γ-TiCu in P4/nmm
functional: r²SCAN
D(E) averaged from about 0.2 eV below to about 0.2 eV above EF: 0.580 states/eV per atom
Fermi velocity averaged over the Fermi surface: 3.929 10⁵ m/s

InGa4P3As2 in R3m, (11-20) surface, 8.0 Å film
functional: PBE
surface energy per unit area: 0.5 J/m2

Si (001), slab thickness 9.5 Å, H-passivated
functional: PBEsol
E_vac − E_CBM: 3.9 eV

tin oxide (SnO) in #31, atomically thin sheet, 4-layer
functional: PBEsol+D3
E_vac − E_CBM: 3.5 eV
lab value: SnO (P4/nmm): electron affinity 3.8 eV (printed film about 4 nm thick, UPS)

GaAlInB5N8 in #6
functional: PBEsol
V/N: 8 A^3/atom

indium gallium arsenide (InGa2As3) in #1, neutral vacant gallium site (site 3 of 4), 24-atom supercell, referenced to the pure elements
functional: PBE+D3(BJ)
remark: doubtful: it includes the strain energy of another functional's geometry
formation energy: 2.4 eV

tetragonal ZnF2, neutral vacant zinc site, 24-site supercell
functional: r2SCAN+D3(BJ)
total spin moment ms of the cell: 2 μ_B
largest atomic spin magnetic moment: 0.181 μ_B

KYCdN2 in P-4m2
functional: r²SCAN
compression modulus: 44 GPa

RbKBr2 in P4/mmm
functional: PBE
Voigt–Reuss–Hill shear modulus: 6.54 GPa
Young's modulus (Voigt–Reuss–Hill average): 17.10 GPa
C11: 35.66 GPa
C12: 4.07 GPa
C13: 4.26 GPa
C33: 36.10 GPa

bcc Fe in Im-3m, (001) surface, 7.1 Å film
functional: PBE
surface energy per unit area: 2.5 J/m2
lab value: Fe (Im-3m): mean surface energy 1.95 J/m² (in ultra high vacuum or helium)

Ti3MoAl8 intermetallic in #44
functional: PBEsol
heat of formation: -0.4 eV atom⁻¹

lithium telluride (Li2Te), film with its surfaces parallel to the (111) planes, thickness ≈ 11 Å, Cu substituted for the outermost Li
functional: HSE03
computed lowest direct bandgap: 1.840 eV